According to r²SCAN+rVV10 with dielectric-dependent hybrid r²SCAN band edges, InGaAs$_{2}$(100) [zincblende (110)]/CuInSe$_{2}$(110) (remark: not checked against measurements) has a barrier height for holes going from InGaAs$_{2}$ to CuInSe$_{2}$ of 0.28 eV and a barrier height for electrons going from CuInSe$_{2}$ to InGaAs$_{2}$ of 0.10 eV.

At the r²SCAN+rVV10 level, Im-3m Nb(110) on Pm-3m LaMg(110) shows a work of interfacial separation of 2.55 J/m^2, a shortest interatomic distance across the interface of 2.81 Å and a contact potential difference Φ(Nb) − Φ(LaMg) of 1.38 eV.

According to r²SCAN with HSE06 band edges, a Ca/ZnTe(001) Schottky junction (remark: this method failed a lab check: a barrier's change between two contacts on one III–V crystal; this method failed a lab check: a barrier's change between two nitrides or other such compounds on Si or Ge) has an n-type Schottky barrier height of 0.44 eV and a p-type Schottky barrier height of 1.52 eV.

At the r²SCAN with HSE06 band edges level, a ScSi/O-terminated diamond(001) Schottky junction (remark: this method failed its lab check) shows an n-type Schottky barrier height of 3.24 eV and a p-type Schottky barrier height of 2.05 eV.

According to r²SCAN+rVV10, ZnSe(110) covered by Pt$_{3}$Si(10-1) (remark: this method failed a lab check: work of separation) has a work of interfacial separation of 1.21 J/m^2.

At the r²SCAN+rVV10 level, GaF$_{3}$(10-14) covered by Ni(110) shows a shortest interatomic distance across the interface of 1.89 Å and an interfacial dipole shift of -3.63 eV.

According to r²SCAN+rVV10, RuAl$_{2}$(001) covered by Mo$_{2}$C(010) has a shortest interatomic distance across the interface of 2.06 Å and an interfacial dipole shift of -0.06 eV.

At the r²SCAN level, Mn in Co at 400 K shows a Gibbs energy of GB segregation of -0.297 eV, a grain boundary segregation energy for the lowest-energy site of -0.523 eV and an excess volume per solute atom of 2.549 Å³.

According to r²SCAN+rVV10, Pnma Pt3Ge2(100) on Pm-3m LuPd(110) has a work of interfacial separation of 3.80 J/m^2, a shortest interatomic distance across the interface of 2.68 Å and a contact potential difference Φ(Pt$_{3}$Ge$_{2}$) − Φ(LuPd) of 1.63 eV.

At the a dielectric-dependent hybrid with spin–orbit coupling level, the NaTa$_{0.75}$Nb$_{0.25}$O$_{3}$/Ba$_{0.5}$Pb$_{0.5}$TiO$_{3}$ heterojunction, coherently strained to (001)-oriented Ba$_{0.5}$Pb$_{0.5}$TiO$_{3}$ (remark: this method failed a lab check: barrier for electrons) shows a barrier height for electrons going from NaTa$_{0.75}$Nb$_{0.25}$O$_{3}$ to Ba$_{0.5}$Pb$_{0.5}$TiO$_{3}$ of -0.248 eV.

At the r²SCAN with HSE06 band edges level, the Zn$_{3}$Ni–a-ZrO$_{2}$ interface (remark: a learned potential made the glass; doubtful) shows a p-type Schottky barrier height of 4.023 eV.

According to r²SCAN+rVV10, AlGa$_{3}$N$_{4}$(010) [wurtzite (11-20)] covered by Ti$_{2}$O(10-10) (remark: this method failed a lab check: work of separation) has a work of interfacial separation of 3.58 J/m^2.